Simulation summary

the (001) KFeSe2 surface [No. 15] (thickness t = 7.8 Å) was studied in DFT-LDA (remark: not the ground state), where its total magnetic moment per atom equals 0.62 μB per atom. Within DFT (PBE), Co4C [No. 221] is found to have a total magnetic moment per atom of 1.20 μB per atom. Fe4B3 [C2/c] was studied in r2SCAN meta-GGA, where its total magnetic moment per atom equals 1.19 μB per atom. Within revPBE, the (110) IrCo2Ni surface [No. 47] (thickness t = 4.2 Å) (remark: not the ground state) is found to have a total magnetic moment per atom of 1.24 μB per atom. Fe2PtPd [No. 47] was studied in DFT (PBEsol), where its total magnetic moment per atom equals 1.64 μB per atom. KGdO2 [No. 166] was studied in r2SCAN meta-GGA, where its total magnetic moment per atom equals 1.75 μB per atom. Within DFT (PBEsol), the (11-20) delafossite PdCoO2 surface (thickness t = 5.6 Å) is found to have a total magnetic moment per atom of 0.22 μB per atom. the (11-20) CsCrS2 surface [No. 166] (thickness t = 5.5 Å) was studied in DFT (PBEsol), where its total magnetic moment per atom equals 0.54 μB per atom. A sheet of CrOCl was studied in PBE+U, where its total magnetic moment per atom equals 1.00 μB per atom. Within DFT (PBEsol), iron monoantimonide [No. 194] is found to have a total magnetic moment per atom of 0.57 μB per atom. Within DFT (PBEsol), the (110) surface of FeNi2 [Pmmm] (4.0 Å film) is found to have a total magnetic moment per atom of 1.40 μB per atom. Within PBE+D3(BJ), an ultrathin sheet of TiRhCl6 [No. 5] (2 layers thick) is found to have a total magnetic moment per atom of 0.12 μB per atom. the (10-10) NiFe surface [No. 166] (thickness t = 5.7 Å) was studied in DFT (PBEsol), where its total magnetic moment per atom equals 1.77 μB per atom. FeNiTlS2 [No. 119] was studied in DFT (PBEsol) (remark: not the ground state), where its total magnetic moment per atom equals 0.42 μB per atom. Within r2SCAN meta-GGA, CoNiCu [P3m1] is found to have a total magnetic moment per atom of 0.83 μB per atom. CsCrF4 [No. 189] was studied in DFT (PBE), where its total magnetic moment per atom equals 0.50 μB per atom. Within r2SCAN meta-GGA, the (100) surface of CoCu [C2/m] (4.0 Å film) is found to have a total magnetic moment per atom of 0.87 μB per atom. Within HSEsol, a sheet of MnFeP2Te6 is found to have a total magnetic moment per atom of 0.45 μB per atom. Ti2Cl3Br3 [No. 8] was studied in PBE+D3(BJ), where its total magnetic moment per atom equals 0.25 μB per atom. the (110) B2 MnPd surface [No. 221] (thickness t = 13.0 Å) was studied in DFT (PBEsol) (remark: not the ground state), where its total magnetic moment per atom equals 2.23 μB per atom. Within DFT-LDA, the (110) B2 CoFe surface [No. 221] (thickness t = 9.9 Å) is found to have a total magnetic moment per atom of 2.22 μB per atom. Within DFT (PBEsol), the (0001) EuCd2As2 surface [No. 164] (thickness t = 21.3 Å) is found to have a total magnetic moment per atom of 1.40 μB per atom. An ultrathin sheet of HfVSe4 [No. 10] (2 layers thick) was studied in DFT-LDA, where its total magnetic moment per atom equals 0.15 μB per atom. Within DFT (PBEsol), the (111) L12 VPt3 surface (thickness t = 6.7 Å) is found to have a total magnetic moment per atom of 0.21 μB per atom. FeCu3 [No. 123] was studied in DFT (PBE), where its total magnetic moment per atom equals 0.67 μB per atom. Within DFT (PBE), the (111) nickel surface [No. 225] (thickness t = 4.0 Å) is found to have a total magnetic moment per atom of 0.70 μB per atom. NbCrN2 [No. 156] was studied in SCAN, where its total magnetic moment per atom equals 0.39 μB per atom. Within DFT (PBEsol), the (110) FeNi2Zn surface [No. 47] (thickness t = 4.1 Å) is found to have a total magnetic moment per atom of 0.96 μB per atom. the (100) sodium iron arsenide surface [No. 129] (thickness t = 7.9 Å) was studied in DFT (PBE), where its total magnetic moment per atom equals 0.42 μB per atom. Within DFT (PBEsol), the (11-20) RhCo surface [No. 166] (thickness t = 7.8 Å) is found to have a total magnetic moment per atom of 1.13 μB per atom. Within PBE+D3(BJ), VHfS4 [No. 10] is found to have a total magnetic moment per atom of 0.17 μB per atom. Within DFT (PBE), the (111) surface of L12 Pt3Ni [Pm-3m] (9.0 Å film) (remark: not the ground state) is found to have a total magnetic moment per atom of 0.33 μB per atom.